Computed values

ZnIn22SnO32 in No. 111; r²SCAN+rVV10; cell volume per atom: 14.0 Å^3/atom